Task: estimate the r2SCAN meta-GGA result for tetragonal BaHfOS2 (space group P4/mmm).
Answer: mean Bader basin volume (Ba) 25.2 Å³, mean Bader basin volume (Hf) 11.4 Å³, mean Bader basin volume (O) 15.8 Å³ and mean Bader basin volume (S) 27.2 Å³

Task: estimate the r2SCAN+U result for orthorhombic LiCd2CrF8 (lithium cadmium chromium fluoride) (space group Cmmm).
Answer: magnetisation 0.22 T

Q: What does r2SCAN meta-GGA give for hexagonal Ba10Al3Ge7 (barium aluminum germanide) (space group P63/mcm)?
A: The plasma frequency is 0.96 eV, the rms Fermi velocity is 2.15 ×10⁵ m/s, the resistivity times mean free path is 122 ×10⁻¹⁶ Ω m², the lowest plasma frequency is 0.70 eV, the highest plasma frequency is 1.34 eV and the resistivity times mean free path along best axis is 68.0 ×10⁻¹⁶ Ω m².

Task: estimate the r2SCAN meta-GGA result for Sr3Au4P2 (space group C2/m).
Answer: states at Fermi level with spin-orbit coupling 0.18 per eV per atom

Q: What does r2SCAN meta-GGA give for perovskite calcium metaplumbate?
A: The electrons per atom (filled shells, Pb 6s) is 0.9, the band centre from the valence band top (filled shells, Pb 6s) is -6.68 eV, the electrons per atom (filled shells, Pb 6p) is 0.9, the band centre from the valence band top (filled shells, Pb 6p) is -2.95 eV, the electrons per atom (filled shells, O 2p) is 5.1 and the band centre from the valence band top (filled shells, O 2p) is -1.46 eV.

Task: estimate the r2SCAN meta-GGA result for monoclinic intermetallic Ni2Rh3Cu (space group C2/c).
Answer: site moments (Ni) 0.93 μB and site moments (Cu) 0.13 μB

Q: What does r2SCAN meta-GGA give for hexagonal intermetallic Ba5Ga5Pb (space group P-6m2) (remark: metallic, and in good metals electrons carry most of the heat)?
A: The bulk over shear modulus is 1.62, the longitudinal sound speed is 3.10 km/s, the transverse sound speed is 1.81 km/s, the mean sound speed is 2.00 km/s, the Debye temperature is 189 K and the minimum lattice thermal conductivity is 0.38 W/(m K).

Q: What does r2SCAN meta-GGA give for orthorhombic gadolinium indate (GdInO3) (space group Pnma)?
A: The largest spin moment within a sphere is 6.85 μB and the best other order less best altermagnet is -0.3 meV per magnetic atom.